crystal, system, functional, remark, result
the gas-phase dissociation MoO2(NMe2)⁺ → MoO(NMe2) + O⁺, -, ωB97M-V//ωB97X-D3(BJ), not checked against measurements, dissociation energy at 0 K 12.21 eV
"Σ3 [11̄0](112) symmetric tilt grain boundary in NiAl of CsCl type, doped with B on an interstitial site", one impurity atom per 0.80 nm², PBEsol, not checked against measurements, "solute-induced change in the work of separation per solute atom in the Rice-Wang model, lowest-energy site on either fracture surface (negative = embrittling) -0.50 eV"
vapor-phase ligand metathesis of SnCl₄ with SiH₂I₂ giving SnCl₃I and SiH₂ClI, -, ωB97X-D3(BJ), -, activation entropy at 298 K and 1 bar relative to the separated reactants on the singlet surface -165.8 J/(mol K); zero-point energy correction to the activation enthalpy from separated reactants (singlet pathway) 1.9 kJ/mol
"Si(100)-(2×1), with one Cl on each dimer atom", "reaction SiH4 → SiH3* + H* (opening one of the surface's Si-Si bonds), 1.18 nm² cell", r²SCAN+rVV10, this method missed its lab check on barriers, activation barrier from the adsorbed state 2.27 eV; transition-state energy referenced to the reactants at infinite separation 2.14 eV
SiO₂/Si(001) interface (model 3), "Si dangling bond (backed by three Si, a centre of the Pb family) near the interface, 0.9 Å into the Si from interface 1, total charge 0, reaction: Si• + H2 → Si-H + H", r²SCAN + harmonic transition-state theory, "one path at one site in one model; the released atom ends up bonded, not free; only H's modes are counted; no tunnelling; the same calculation in HSE06 missed its lab check", H/D KIE for the forward step at 125 °C 4.9; H/D KIE for the forward step at 400 °C 2.9; H/D KIE for the reverse step at 125 °C 3.3; H/D KIE for the reverse step at 400 °C 2.0
"acac loss from adsorbed SiIOC(CH₃)(CHC(CH₃)(O)), giving acac* + SiI*, on Co/Si-terminated CoSi(100)", acac: acetylacetonate, r²SCAN+rVV10//rev-vdW-DF2, "the same calculation in rev-vdW-DF2 missed its lab check; close to its periodic image, so may depend on the cell's size; the saddle has no imaginary mode on a rigid slab; the barrier may be too low, as DFT didn't follow the whole path; the slab's lower magnetic state isn't used", transition-state energy relative to the adsorbed reactant 1.04 eV
amorphous In-Ga-Zn oxide (In:Ga:Zn = 4:1:1), "O atom (bonded to 2 In and 1 Ga; 2.39 Å from the defect) at an O vacancy holding two H (charge 0; as two H on metals; the missing O was bonded to 3 In and 1 Ga; nearest metals In at 2.2 Å, In at 2.2 Å, In at 2.2 Å, Ga at 2.3 Å and In at 3.1 Å)", LAK on r²SCAN geometries, such values missed their lab check; a learned potential made the glass, oxygen-17 quadrupolar coupling C_Q 3.90 MHz
Ta(2 ML)/Mo(110) (pseudomorphic), -, r²SCAN+rVV10, the added element's arrangement is assumed, electron work function 5.20 eV
Se-substitutional H in freestanding ML 2H-MoSe₂, -, r²SCAN+rVV10, such values missed their lab check, ε(+/0) − E_v 0.34 eV; E_c − ε(+/0) 1.23 eV; (+1/0) transition level referenced to vacuum -5.24 eV; ε(0/-) − E_v 1.21 eV; E_c − ε(0/-) 0.36 eV; (0/-1) transition level referenced to vacuum -4.37 eV
pristine W(110), "Mo(C6H6)2 adsorbed on a full inhibitor layer of acetic acid (bound by AcOH → C2H3O2* + ½ H2; 7.4 per nm²), surface cell area 1.48 nm²", r²SCAN+rVV10, not checked against measurements; a structure isn't fully relaxed, molecular adsorption energy (negative if bound) -0.45 eV
"Al₀.₈₃Sc₀.₁₇N:Lu (16.7 cat%), layered hexagonal structure with the layers fixed flat", "fully relaxed Al₃₂Sc₈Lu₈N₄₈ supercell, one special quasi-random structure", r²SCAN+rVV10, -, mean Bader charge on Al atoms 2.50 e; mean Bader charge on Lu atoms 1.92 e; mean Bader charge on Sc atoms 1.89 e; mean Bader charge on N atoms -2.30 e
surface reaction SiFI₂* → SiFI* + I* on the Si-terminated MnP-type RhSi(011) surface (axes b < a < c), -, RPBE//rev-vdW-DF2, not checked against measurements, ΔE_r (each adsorbed species calculated separately) -0.36 eV
gas-phase reaction NbF5(NMe3) → NbF5 + NMe3, -, PBE0-D3(BJ), -, "R(Nb-N_LG) in the reactant, LG = leaving group 2.401 Å; sum of Wiberg-Mayer bond orders to the leaving ligand 0.31; reciprocal of the compliance constant of the bond that breaks 95 N/m; net Bader charge on the leaving group in the reactant 0.16 e; bond snapping energy (electronic, unrelaxed fragments) 173 kJ/mol"
gaseous Ni(C2H4)(CO)⁻, "doublet, anion of: carbonyl(ethylene)nickel", ωB97X-D3(BJ), -, E_ZPE 1.589 eV
gaseous Mo(NtBu)2Me, name: bis(tert-butylimido)(methyl)molybdenum, ωB97M-V//ωB97X-D3(BJ), -, Mo 4d component of the MO emptied upon vertical ionization 58 %; Mo 5s component of the MO emptied upon vertical ionization 17 %; N 2p component of the MO emptied upon vertical ionization 16 %; share of the vertical-ionization hole orbital not accounted for by the isolated atoms' occupied shells 4 %; RMS radius of the orbital vacated by vertical ionization 1.6 Å
ferroelectric Pca2_1 Hf₀.₅Zr₀.₅O₂(001) film sandwiched between W(110) electrodes under short-circuit conditions, "8 cation planes thick, ordered alloy, bcc W strained to fit the film, abrupt single-domain model, polarization counted from cubic fluorite, with W in place of all the outermost cations and 1 O added for each outermost cation at its top interface, polarized toward the top interface", TASK on r²SCAN+rVV10 geometries, not checked against measurements, out-of-plane E-field in the film (negative if depolarizing) -0.5 MV/cm